bare buckled-dimer Si(100)-p(2×2) surface, band of the symmetric C-H stretch of CH2 bonded to C and N (the higher in wavenumber of 2 such; one mode per cell) at the reacting site after the step Hf(NEtMe)4 → Hf(NEtMe)3* + NEtMe*, in-plane cell area of 1.2 nm² / DFT-PBEsol (remark: not checked against measurements; the product may have lower forms; rough, from few k-points) / infrared intensity (per cell, summed over both in-plane directions) 0.8 km/mol
reaction BClI(g) + e⁻ → BI⁺(g) + Cl⁻(g) + e⁻ / ωB97M-V//ωB97X-D3(BJ) (remark: not checked against measurements) / thermochemical threshold energy at 0 K 9.37 eV
H loss from SiHI* to give SiI* and H* on the Si-terminated (10-11) facet of hexagonal-phase MoSi2 / RPBE//rev-vdW-DF2 (remark: not checked against measurements; the surface itself rearranges) / reaction energy (each species adsorbed separately) -0.59 eV
bare Ru(0001), isopropoxodimethylaluminium adsorbed on a full inhibitor layer of bis(dimethylamino)dimethylsilane (bound by SiMe2(NMe2)2 → SiC6H17N2* + ½ H2; 1.9 per nm²), less one molecule per cell,, 1.57 nm² cell / r²SCAN+rVV10 / shortest distance from the molecule's C to the surface's Ru 2.28 Å / shortest distance from the molecule's Al to the surface's Ru 2.52 Å / height of the precursor's Al above the undisturbed layer's top heavy atom -2.6 Å / net Bader charge of the adsorbed molecule 0.15 e
reaction Ir(cod)(Cp)* + O* → Ir(cod)* + cyclo[CH(O)CHCHCHCH]* on Ir(211), cod: 1,5-cyclooctadiene / rev-vdW-DF2 (remark: this method puts whole depositions too far uphill) / reaction energy (each species adsorbed separately) -2.81 eV
shorted thin-film capacitor of wurtzite-structured AlN(0001) with O-terminated IrO2(101) as top and bottom electrodes, 8 cation monolayers, rutile-phase IrO2 epitaxially strained to the film, monodomain / PBEsol with a finer k-mesh on r²SCAN+rVV10 geometries (remark: the same calculation in r2SCAN+rVV10 missed its lab check; an electrode reconstructed; an interface reacted; includes any change in the interface's bonding) / change in the electron barrier on polarization switching (pointing away from the electrode minus toward it) 0.33 eV
α-cristobalite SiO2(101) with 4.9 single silanols per nm², C atom (in a molecule with no bond to the surface; bonded to 3 H and C; C-C 1.52 Å) of intact adsorbed Hf(NEtMe)4, coverage 0.61 per nm² / HSE06 ΔSCF on r²SCAN+rVV10 geometries (remark: not checked against measurements; at best metastable, as a reacted form is lower) / core-level C 1s binding-energy shift (relative to C bonded to 3 H and C in gaseous Hf(NEtMe)4) 0.31 eV
cubic AlAs, K interstitial / DFT (r2SCAN) / Bader charge of the K atom (defect charge +1) 0.57 e
bare TiN(100) slab, tricarbonyl(trimethylenemethane)ruthenium adsorbed on a full inhibitor layer of methanethiol (bound by MeSH → CH3S* + ½ H2; 6.2 per nm²), less one molecule per cell,, A = 1.78 nm² per cell / optB88-vdW//r²SCAN+rVV10 (remark: not checked against measurements) / molecular adsorption energy (negative if bound) -0.42 eV
the Σ13 (320)[001] symmetric tilt grain boundary in fluorite CoSi2 / PBEsol + Landauer transport (remark: the same calculation in r2SCAN missed its lab check on pure metals' clean boundaries; a lower structure may exist; may depend on the cell's size; its magnetic state is unsure) / specific resistance 2.07 fΩ m² / mean electron reflection probability 62.6 % / Landauer conductance per area 0.3023 ×10¹⁵ S/m²
H-covered Ge(001)-2×1, reaction SiH4(g) + H* → SiH3* + H2(g) (exchange with a surface group; the molecule's Si atom gives one of its own H atoms to the leaving group, and takes the surface's) at a surface Ge atom, 2.56 nm² cell / transition-state theory on ωB97M-V//r²SCAN+rVV10 (remark: not checked against measurements) / log10 of the rate of crossing the barrier in s⁻¹ (from the gas at 1 Torr, per free site, 300 °C) -14.7 / log10 of the rate of crossing the barrier in s⁻¹ (from the gas at 1 Torr, per free site, 400 °C) -11.7 / log10 of the rate of crossing the barrier in s⁻¹ (from the gas at 1 Torr, per free site, 500 °C) -9.4 / log10 of the rate constant of crossing the barrier in s⁻¹ (from the adsorbed state, 300 °C) -7.9 / log10 of the rate constant of crossing the barrier in s⁻¹ (from the adsorbed state, 400 °C) -4.6 / log10 of the rate constant of crossing the barrier in s⁻¹ (from the adsorbed state, 500 °C) -2.2
clean (110) surface of NiAl, surface Ni atom (bonded to 6 Al and 3 Ni, and to N of the adsorbate; level with the adsorbate-free surface's top heavy atom) beside reacted N2O (split into N2 (on Ni) and O (on Al and Ni)), adsorbate coverage of 1.08 per nm² / PBEsol ΔSCF on r²SCAN+rVV10 geometries (remark: its lab check passed, but had no case like this; other products may be lower) / core-level Ni 2p3/2 binding energy (from the Fermi level, calibrated to one measured line) 853.00 eV / core-level Ni 2p3/2 binding-energy shift (relative to the substrate's own line) 0.12 eV
zinc-blende CdS, W interstitial / hybrid DFT (HSE06) / distance from the W atom to its nearest neighbour, S (charge +4) 2.31 Å / distance from the W atom to its nearest neighbour, S (charge +2) 2.30 Å / distance from the W atom to its nearest neighbour, S (charge +1) 2.35 Å
interstitial H near the interface of amorphous SiO2 on amorphous InGaZnO4, 1.9 Å into the amorphous InGaZnO4 from interface 2, bonded to 1 O at charge +1, bonded to 1 Zn at charge -1 / HISS (remark: one site in one model; one charge is only metastable; the H stays a proton, with its electrons on the stack's own atoms; the same calculation in HSE06 missed its lab check) / transition level above valence band of amorphous InGaZnO4 (+1/0) 4.90 eV
a-InGaZnO4 (low density, 5.24 g/cc), O atom (bonded to 2 Ga and 1 Zn; 2.85 Å from the defect) at an O vacancy holding one H (charge -1; as H on metal; the missing O was bonded to 2 In and 2 Zn; nearest metals In at 1.5 Å, In at 2.1 Å, Zn at 2.5 Å, Zn at 2.6 Å and Ga at 3.9 Å) / DFT (r2SCAN) (remark: such values missed their lab check; a learned potential made the glass; metals trap two of the electrons, and in HSE06 such forms are almost never as stable as charge +1) / quadrupole coupling C_Q of ¹⁷O 5.01 MHz / field-gradient asymmetry η 0.46
adsorbate-free Cu (111) facet, intact adsorbed hexafluoroacetylacetone (enol), adsorbate coverage of 1.14 per nm² / r²SCAN on r²SCAN+rVV10 geometries / work function with the adsorbate 5.22 eV
monoclinic HfO4Zr in Pc, O-O pair (O_i–O_i), polar orthorhombic polymorph, Hf/Zr ordered in alternate (001) layers, net charge +2, O sites with coordination shells [2 × Hf at 2.04–2.13 Å + 1 × Zr at 2.17 Å] and [2 × Zr at 2.04–2.16 Å + 1 × Hf at 2.13 Å] / DFT (r2SCAN) (remark: such values missed their lab check) / initial-state O 1s binding-energy shift from the perfect crystal (one atom 1.3 Å from the defect's centre) 2.60 eV / initial-state O 1s binding-energy shift from the perfect crystal (one atom 1.5 Å from the defect's centre) 2.95 eV / initial-state O 1s binding-energy shift from the perfect crystal (one atom 1.8 Å from the defect's centre) 2.61 eV / initial-state O 1s binding-energy shift from the perfect crystal (one atom 2.5 Å from the defect's centre) 0.43 eV / initial-state O 1s binding-energy shift from the perfect crystal (one atom 2.7 Å from the defect's centre, the lower in value of 2 sorts there) 0.21 eV / initial-state O 1s binding-energy shift from the perfect crystal (one atom 2.7 Å from the defect's centre, the higher in value of 2 sorts there) 3.21 eV
cubic Al2La in Fd-3m, La-on-Al antisite defect / r²SCAN + dilute-defect thermodynamics with r²SCAN vibrations (remark: not checked against measurements) / log10 of the equilibrium concentration per lattice site at 400 °C (stoichiometric crystal) -15.1 / log10 of the equilibrium concentration per lattice site at 400 °C (0.2 at.% excess Al) -24.4 / log10 of the equilibrium concentration per lattice site at 400 °C (0.2 at.% excess La) -2.7
aqueous cleavage of the Si-O bond of Si(CH3)2-O in the ring Si(CH3)2O(SiH2O)2 (a cluster model of a low-k organosilicate) by F⁻, 3 additional explicit H₂O, etchant at 1 mol L⁻¹, associative reaction path / LC-ωPBE-D3(BJ)/SMD//B3LYP-D4 (remark: this method missed its lab check) / Gibbs energy of the reactant complex relative to the separated reactants (25 °C) 39.8 kJ/mol / Gibbs energy of the first transition state relative to the separated reactants (Si-F forms, 25 °C) 70.9 kJ/mol / Gibbs energy of the intermediate relative to the separated reactants (adduct, 25 °C) 64.9 kJ/mol / Gibbs energy of the second transition state relative to the separated reactants (Si-O breaks, 25 °C) 74.7 kJ/mol / Gibbs energy of the product complex relative to the separated reactants (25 °C) 41.8 kJ/mol
gaseous AlCl2(NiPr2), name: dichloro(diisopropylamido)aluminium / PBE0-D3(BJ)//ωB97X-D3(BJ) / vertical ionization energy 8.28 eV
non-crystalline Al2O3 with 7.2 F atoms per square nanometre, reaction Al* + 3 F* + H(Me2amd)(g) → Al vacancy + AlF2(Me2amd)(g) + HF(g) (Me2amd = N,N'-dimethylacetamidinate) at a top Al atom (originally bonded to 2 O and 2 F), surface area of 1.11 nm² per cell / rev-vdW-DF2//r²SCAN+rVV10 (remark: r2SCAN+rVV10 missed its lab check on which materials etch; one patch of a glass that a learned potential made; the surface is metastable, as it has a lower form) / overall reaction energy per atom removed 2.40 eV
clean AlN(0001) 2x2, Al adatom model, reaction N2H4(g) → N2H3* + H* (dissociative adsorption; N2H3 goes to the Al rest atom and H to the Al adatom) at an adatom and the nearest rest atom (bare Al and bare Al), A = 1.00 nm² per surface cell / r²SCAN+rVV10 / length of the new N-Al bond in the product 1.89 Å / length of the new H-Al bond in the product 1.75 Å
Mo in Im-3m, Si on Mo's site / RPBE + defect scattering theory / residual resistivity in the dilute limit 5.98 μΩ cm per at.%
V_O with added N near the a-HfO2/a-In3GaZn2O8 interface, 0.0 Å deep in a-HfO2, measured from interface 2 / hybrid DFT (HSE06) (remark: one site in one model; includes a wider rearrangement of the stack; a lower structure may be missing; not checked against measurements) / binding energy (positive if bound) relative to a free N atom (charge +2 before and after) 2.32 eV / binding energy (positive if bound) relative to a free N atom (Fermi level at the VBM of amorphous In3GaZn2O8) 4.88 eV / binding energy (positive if bound) relative to a free N atom (Fermi level at mid-gap of amorphous In3GaZn2O8) 2.62 eV / binding energy (positive if bound) relative to a free N atom (Fermi level at the CBM of amorphous In3GaZn2O8) 2.90 eV